Computed values

Task: estimate the ωB97X-D3(BJ) result for the reactant complex of the gas-phase ligand exchange Ni(acac)2 + AlI3 → Ni(acac)I + Al(acac)I2 (triplet; acac: acetylacetonate).
Answer: d(Al–O) for the bond formed by the reaction 3.46 Å and Mayer bond order (MBO) of the Al–O bond created during the reaction 0.00

Task: estimate the ωB97X-D3(BJ) result for the gas-phase protolysis AlCl3 + CH3C(O)OH → Al(CH3C(O)O)Cl2 + HCl.
Answer: new Al–O bond length in the first product 1.87 Å, BO_Mayer(Al–O) of the new bond in product 1 1.37, Al Hirshfeld charge (first product) 0.52 e, H-Cl bond length in the second product (bond formed by the reaction) 1.28 Å and Mayer bond index for the H-Cl bond formed in the second product 0.99

Q: What does ωB97X-D3(BJ) give for an intermediate in the gas-phase ligand-exchange reaction Hf(CH3O)4 + AlCl3 → Hf(CH3O)3Cl + Al(CH3O)Cl2 (singlet state, old and new bonds both present)?
A: The d(Al–O) for the bond formed by the reaction is 1.80 Å and the Mayer bond order (MBO) of the Al–O bond created during the reaction is 0.72.

Q: What does ωB97X-D3(BJ) give for an intermediate of the gas-phase ligand exchange Sc(acac)3 + AlH3 → ScH(acac)2 + AlH2(acac) (singlet, with both the old and the new bonds, off the path; acac: acetylacetonate)?
A: The d(Al–O) for the bond formed by the reaction is 1.87 Å and the Mayer bond order (MBO) of the Al–O bond created during the reaction is 0.57.